Mg3ZnSTe3 [R3m]; PBEsol; K_0 43 GPa
RbNa₂P [R3̄m, No. 166]; BEEF-vdW; K_0 14 GPa
Mg₂Cd₃S₄Se [Imm2, No. 44]; PBEsol; K_0 57 GPa
MgHfCoGa [F4̄3m, No. 216]; PBEsol; K_0 122 GPa
La4N2O3 [C2/m]; MACE-MPA-0 (machine-learned potential); K_0 77 GPa
Co₄Ni [I4/m, No. 87]; PET-OMat-S (machine-learned potential); K_0 169 GPa
Hf2Ti2SSe7 [P3m1]; rVV10; K_0 37 GPa
Mg2PbSnS4 [P2/m]; PET-MAD-S 1.6 (machine-learned potential); K_0 63 GPa
Mg₄IrAgSn₂ [P6̄m2, No. 187]; PET-OMAD-S (machine-learned potential); K_0 75 GPa
Ir6SnPb5 [R32]; PET-OMAD-S (machine-learned potential); K_0 140 GPa
CoPt₇ [I4/mmm, No. 139]; PBEsol; K_0 277 GPa
Cd₅HgTe₆ [P31m, No. 157]; Stillinger-Weber (force field); K_0 43 GPa